Simulation summary

| crystal | symmetry | system | method | result | experimental value |
|---|---|---|---|---|---|
| HfNi2Si2 | I4/mmm, No. 139 | under 6 GPa | PBE | unit-cell parameter a 3.707 Å; c-axis lattice parameter 9.617 Å; ρ 8.849 g/cm^3; nearest-neighbor distance averaged over all atoms 2.367 Å; minimum first-shell coordination distance d_min of Ni 2.244 Å; longest center-to-vertex distance in the Ni coordination polyhedron 2.244 Å | - |
| LaVSi3 | P6_3/mmc, No. 194 | - | PBE | volume 18.0 Å3/atom | - |
| rutile SnO2 | P42/mnm | - | HSE06@PBE | calculated E_gap 2.34 eV | band gap = 3.7 eV (rutile) |
| SbCoO3 | P4mm, No. 99 | under 6 GPa | r2SCAN | calculated E_gap 0.00 eV | - |